[r²SCAN] Rh2Mg (space group No. 194): mean net atomic charge of Mg from Bader analysis = 1.62 e, mean net atomic charge of Rh from Bader analysis = -0.81 e
[r²SCAN] Au6LaCa2 (space group No. 191): mean net atomic charge of Ca from Bader analysis = 1.48 e, mean net atomic charge of La from Bader analysis = 1.67 e, mean net atomic charge of Au from Bader analysis = -0.77 e
[r²SCAN] V3Ca5O12Cl (space group No. 176): mean net atomic charge of Ca from Bader analysis = 1.64 e, mean net atomic charge of V from Bader analysis = 2.24 e, mean net atomic charge of O from Bader analysis = -1.17 e, mean net atomic charge of Cl from Bader analysis = -0.84 e
[r²SCAN+rVV10] Y3CeK3Se8 (space group No. 166): mean net atomic charge of K from Bader analysis = 0.81 e, mean net atomic charge of Ce from Bader analysis = 1.85 e, mean net atomic charge of Y from Bader analysis = 1.97 e, mean net atomic charge of Se from Bader analysis = -1.27 e